Mo((CH3)3CN)2(N(CH3)2)2 adsorbed on Mo(110) precovered with 9.1 CO per nm², 1.75 nm² cell | rev-vdW-DF2 | longest C-H bond length within the adsorbate: 1.16 Å